First-principles data

Formula & Space group & System & Method & HSE06 starting-point band gap for G0W0 [eV] \\
\hline
silver nickel fluoride (Ag₃Ni₂F₇) & No. 12 & start: HSE06 & DFT (HSE06) & 2.54 \\